Simulation summary

r²SCAN predicts that a neutral vacancy on the Te sublattice (VTe) (7-fold site) in Na2 Pt1 Te2 [Cmc21] (30-atom cell, from the pure elements) has a formation enthalpy of 2.66 eV. WC gives a neutral H interstitial defect (H_i) in Ag1 Pd8 Zn2 [C2/m] (33-atom cell, from the pure elements) (remark: doubtful: it includes the strain energy of another functional's geometry) a formation enthalpy of -0.42 eV. GGA-PBEsol predicts that a neutral Sn-on-Ge antisite defect (SnGe) (site 10 of 10) in Ge5 Sn1 [Cm] (36-atom cell, Ge-rich) has a formation enthalpy of -0.18 eV. GGA-PBEsol gives a neutral vacancy on the Y sublattice (VY) in Ga2 Mg3 Pd1 Y3 [P31m] (27-atom cell, from the pure elements) a formation enthalpy of 3.42 eV. HSE gives a neutral Nb vacancy (5-fold site) in BaNb5O8 [P4/m] (28-atom cell, from the pure elements) (remark: doubtful: it includes the strain energy of another functional's geometry) a formation enthalpy of 3.84 eV. MACE-MPA-0 (machine-learned potential) predicts that a neutral Ba vacancy in BaAuAl2Ge [I4mm] (25-atom cell, from the pure elements) has a formation enthalpy of 2.82 eV. DFT-LDA predicts that a neutral vacancy on the Mg sublattice (VMg) (site 2 of 2) in Mg2 Pb1 S4 Sn1 [P2/m] (32-atom cell, from the pure elements) (remark: doubtful: it includes the strain energy of another functional's geometry) has a formation enthalpy of 3.43 eV. DFT-LDA predicts that a neutral Ge-on-Si antisite defect (GeSi) in Ge3 Si1 Ti2 [C222] (36-atom cell, from the pure elements) (remark: doubtful: it includes the strain energy of another functional's geometry) has a formation enthalpy of 0.07 eV.